DFT results

[r²SCAN] Mn2As (P4/nmm), on the lattice of Mn2Sb (remark: doubtful): softest optical mode frequency at q = 0 (negative if unstable) = 81.89 cm⁻¹
[HSE06] MgLiVO4 (No. 63), pressure: 2.5 GPa: softest optical mode frequency at q = 0 (negative if unstable) = 117.0 cm⁻¹